Simulation summary

Task: estimate the DFT-r2SCAN result for Sc6Bi2SbS3 in C2/m (+1.6% uniaxial strain along [010]).
Answer: largest Sb–ligand distance in the first coordination shell 2.919 angstrom and mean lateral strain ε_lat -0.402 %

Q: What does DFT-r2SCAN give for BiO3Sb in No. 33?
A: The largest Sb–ligand distance in the first coordination shell is 2.019 angstrom.

Q: What does DFT-r2SCAN give for Ba4CuPt2Sb4Zn in No. 44?
A: The largest Sb–ligand distance in the first coordination shell is 2.712 angstrom.

Q: What does DFT-PBEsol give for TlSbF6 in C2/m (-1% biaxial strain in the (001) plane)?
A: The largest Sb–ligand distance in the first coordination shell is 1.911 angstrom.

Q: What does DFT-r2SCAN give for chalcostibite CuSbS2 in Pnma (+1% uniaxial strain along [001])?
A: The largest Sb–ligand distance in the first coordination shell is 2.583 angstrom and the mean lateral strain ε_lat is -0.207 %.

Q: What does DFT-HSE06 give for Sr2CdSb2 in Cmc21?
A: The largest Sb–ligand distance in the first coordination shell is 3.444 angstrom.

Task: estimate the DFT-HSE06 result for GaIn4P4Sb in No. 44 (1.5 GPa).
Answer: largest Sb–ligand distance in the first coordination shell 2.736 angstrom and volume change -2.159 %

Task: estimate the DFT-HSE06 result for Al2Ga2SbAs3 in Pmm2 (-0.75% biaxial strain in the (001) plane).
Answer: largest Sb–ligand distance in the first coordination shell 2.610 angstrom and perpendicular strain ε⊥ along the (001) normal 0.677 %

Q: What does DFT-r2SCAN give for Al3As2Sb in No. 44 (+4.5% (010) biaxial strain)?
A: The largest Sb–ligand distance in the first coordination shell is 2.708 angstrom and the perpendicular strain ε⊥ along the (010) normal is -2.096 %.

Q: What does DFT-r2SCAN give for GaBAsSb in Pmm2 (at 1.5 GPa)?
A: The largest Sb–ligand distance in the first coordination shell is 2.548 angstrom and the volume change is -1.772 %.

Task: estimate the r²SCAN+D3(BJ) result for Sb2Se5Si2Te in No. 1.
Answer: largest Sb–ligand distance in the first coordination shell 3.050 angstrom

Task: estimate the DFT-r2SCAN result for Ga2AsSb in Cm (+1.5% uniaxial strain along [100]).
Answer: largest Sb–ligand distance in the first coordination shell 2.660 angstrom and mean lateral strain ε_lat -0.270 %

Task: estimate the DFT-r2SCAN result for Sc4AsSb2Bi in P2/m (-3.6% biaxial strain in the (001) plane).
Answer: largest Sb–ligand distance in the first coordination shell 2.966 angstrom and perpendicular strain ε⊥ along the (001) normal 3.379 %

Task: estimate the HSE06+D3 result for antimonselite (Sb2Se3) (ε_[001] = +1%, uniaxial).
Answer: largest Sb–ligand distance in the first coordination shell 2.965 angstrom and mean lateral strain ε_lat -0.327 %

Task: estimate the DFT-r2SCAN result for AlB2GaSb4 in No. 25.
Answer: largest Sb–ligand distance in the first coordination shell 2.608 angstrom